Calculated properties

Within r²SCAN+rVV10, P4/nmm SnO(001) deposited on R-3m Bi<sub>2</sub>GeTe<sub>4</sub>(0001) is found to have a work of separation of 0.283 J/m^2, a shortest film–substrate distance of 3.98 Å and an interfacial dipole of -0.247 eV.
Pna2<sub>1</sub> ZnSiN<sub>2</sub>(010) deposited on Fm-3m SrO(100) was studied in r²SCAN+rVV10, where its work of separation equals 2.15 J/m^2, its shortest film–substrate distance equals 1.75 Å and its interfacial dipole equals 4.33 eV.
P6<sub>3</sub>/mmc PtSn(10-11) deposited on Fm-3m Cu(111), lattice match 4 was studied in r²SCAN+rVV10, where its work of separation equals 2.51 J/m^2, its shortest film–substrate distance equals 2.36 Å and its Φ(PtSn) − Φ(Cu) equals -0.0878 eV.
Immm Na<sub>2</sub>PtO<sub>2</sub>(001) deposited on P31c Si<sub>3</sub>N<sub>4</sub>(10-10) was studied in r²SCAN+rVV10, where its work of separation equals 2.69 J/m^2, its shortest film–substrate distance equals 1.69 Å and its interfacial dipole equals -3.62 eV.
Within r²SCAN+rVV10, Pm-3m LaMg(110) deposited on Im-3m W(110) is found to have a work of separation of 3.03 J/m^2, a shortest film–substrate distance of 2.82 Å and a Φ(LaMg) − Φ(W) of -1.62 eV.
Pm-3m VIr<sub>3</sub>(100) deposited on Fm-3m YSe(100) was studied in r²SCAN+rVV10, where its work of separation equals 2.68 J/m^2, its shortest film–substrate distance equals 2.81 Å and its Φ(VIr<sub>3</sub>) − Φ(YSe) equals 2.61 eV.
P6<sub>3</sub>mc InN(10-10) deposited on F-43m BAs(111)A, lattice match 2 was studied in r²SCAN+rVV10, where its work of separation equals 3.16 J/m^2, its shortest film–substrate distance equals 1.49 Å and its interfacial dipole equals 0.416 eV.
Within r²SCAN+rVV10, Ccce AuSn<sub>4</sub>(010) deposited on Fm-3m Mg<sub>2</sub>Ge(110) (remark: this method failed a lab check: work of separation) is found to have a work of separation of 0.939 J/m^2.
Within r²SCAN+rVV10, Pnnm RuSb<sub>2</sub>(010) deposited on P6<sub>3</sub>/mmc ScAl<sub>3</sub>C<sub>3</sub>(0001) is found to have a work of separation of 2.37 J/m^2, a shortest film–substrate distance of 2.24 Å and an interfacial dipole of 2.91 eV.
Within r²SCAN+rVV10, P4/nmm ZrS(001) deposited on Fm-3m TiC(100) is found to have a work of separation of 0.894 J/m^2, a shortest film–substrate distance of 2.13 Å and a Φ(ZrS) − Φ(TiC) of -0.987 eV.
Within r²SCAN+rVV10, Fm-3m CaO(100) on Cmcm La3TaO7(100) is found to have a work of separation of 0.875 J/m^2, a shortest film–substrate distance of 2.38 Å and an interfacial dipole of 1.23 eV.
I4<sub>1</sub>/a SrAu<sub>2</sub>O<sub>4</sub>(110) deposited on F-43m GaAs(110) was studied in r²SCAN+rVV10, where its work of separation equals 2.00 J/m^2, its shortest film–substrate distance equals 1.80 Å and its interfacial dipole equals 0.128 eV.
Within r²SCAN+rVV10, R3m BaTiO<sub>3</sub>(11-20) deposited on P-4m2 AlInP<sub>2</sub>(100) [zincblende (110)], lattice match 3 is found to have a work of separation of 1.31 J/m^2, a shortest film–substrate distance of 1.78 Å and an interfacial dipole of -1.90 eV.
Within r²SCAN+rVV10, Fm-3m BaSe(100) on R-3m RbLuO2(10-11) is found to have a work of separation of 0.310 J/m^2, a shortest film–substrate distance of 2.69 Å and an interfacial dipole of 2.58 eV.
Within r²SCAN+rVV10, I4/mmm BaO2(001) on I-42d ZnSiAs2(110), fit 2 is found to have a work of separation of 0.683 J/m^2, a shortest film–substrate distance of 1.58 Å and an interfacial dipole of -0.647 eV.
Within r²SCAN+rVV10, Pd(111) on monoclinic tungsten trioxide-structured WO<sub>3</sub>(010) (remark: this method failed a lab check: a work of adhesion's change between two substrates) is found to have a work of separation of 0.620 J/m^2, a work of adhesion W<sub>ad</sub> (at most 2γ_metal) of 0.617 J/m^2 and a contact angle θ of 132 °.
Within r²SCAN+rVV10, I4/mmm MoSi<sub>2</sub>(001) deposited on P6<sub>3</sub>/mmc MoS<sub>2</sub>(0001) (remark: this method failed a lab check: work of separation) is found to have a work of separation of 0.552 J/m^2.
Within r²SCAN+rVV10, Pmc21 AlInN2(010) [wurtzite (10-10)] on P4/nmm CaHCl(001) is found to have a work of separation of 0.348 J/m^2, a shortest film–substrate distance of 2.84 Å and an interfacial dipole of 0.299 eV.
I4/mmm Cs<sub>2</sub>HgO<sub>2</sub>(001) deposited on F-43m InP(100), lattice match 2 was studied in r²SCAN+rVV10, where its work of separation equals 0.561 J/m^2, its shortest film–substrate distance equals 2.23 Å and its interfacial dipole equals -3.71 eV.
Within r²SCAN+rVV10, I4/mmm MoSi<sub>2</sub>(001) deposited on I-42m Cu<sub>2</sub>ZnSiTe<sub>4</sub>(001) (remark: this method failed a lab check: work of separation) is found to have a work of separation of 1.03 J/m^2.
P6<sub>3</sub>/mcm Zr<sub>5</sub>Si<sub>3</sub>(10-10) deposited on Pmc2<sub>1</sub> InGaN<sub>2</sub>(010) [wurtzite (10-10)] was studied in r²SCAN+rVV10 (remark: this method failed a lab check: work of separation), where its work of separation equals 3.04 J/m^2.
Within r²SCAN+rVV10, P63/mmc WSe2(0001) on P-4m2 InGaAs2(112) [zincblende (110)] is found to have a work of separation of 0.258 J/m^2, a shortest film–substrate distance of 3.40 Å and an interfacial dipole of -0.0508 eV.
P-3m1 Ta<sub>2</sub>C(0001) deposited on Fm-3m Ar(111) was studied in r²SCAN+rVV10 (remark: this method failed a lab check: work of separation), where its work of separation equals 0.148 J/m^2.
Pm-3m HoTl(100) deposited on P6<sub>3</sub>/mmc SrCuAs(10-10) was studied in r²SCAN+rVV10 (remark: this method failed a lab check: work of separation), where its work of separation equals 1.83 J/m^2.
Within r²SCAN+rVV10, R-3 ZnSnF6(01-12) on P63/mmc WS2(0001) is found to have a work of separation of 0.203 J/m^2, a shortest film–substrate distance of 2.88 Å and an interfacial dipole of 0.252 eV.
P6<sub>3</sub>/mmc BN(0001) deposited on Pm-3m BaSnO<sub>3</sub>(110), lattice match 2 was studied in r²SCAN+rVV10, where its work of separation equals 0.431 J/m^2, its shortest film–substrate distance equals 1.56 Å and its interfacial dipole equals 0.638 eV.
Fm-3m TbTe(100) deposited on I-42d AgGaSe<sub>2</sub>(101) was studied in r²SCAN+rVV10 (remark: this method failed a lab check: work of separation), where its work of separation equals 1.02 J/m^2.
Fm-3m HoAs(100) deposited on Pa-3 ZnSe<sub>2</sub>(100), lattice match 2 was studied in r²SCAN+rVV10 (remark: this method failed a lab check: work of separation), where its work of separation equals 0.618 J/m^2.
Fm-3m Pt(111) deposited on P4<sub>2</sub>/mnm TaO<sub>2</sub>(100) was studied in r²SCAN+rVV10, where its work of separation equals 2.41 J/m^2, its shortest film–substrate distance equals 2.67 Å and its Φ(Pt) − Φ(TaO<sub>2</sub>) equals 1.42 eV.
P63mc MgTe(10-10) on R-3 CaPdF6(11-20), fit 3 was studied in r²SCAN+rVV10, where its work of separation equals 3.59 J/m^2, its shortest film–substrate distance equals 1.83 Å and its interfacial dipole equals -1.49 eV.
R-3m B6O(01-12) on F-43m BeSe(110) was studied in r²SCAN+rVV10, where its work of separation equals 1.90 J/m^2, its shortest film–substrate distance equals 1.62 Å and its interfacial dipole equals 0.509 eV.
Within r²SCAN+rVV10, Pnma YAlO<sub>3</sub>(100) deposited on Pnma YCrO<sub>3</sub>(100) is found to have a work of separation of 3.93 J/m^2, a shortest film–substrate distance of 1.92 Å and an interfacial dipole of 0.196 eV.